crystal  system  method  minimum O-Mo distance between adsorbate O and surface Mo [Å]
2,2,6,6-tetramethyl-3,5-heptanedione (enol) adsorbed on bare Mo(110)  coverage 0.65 per nm², intact  vdW-DF2  2.16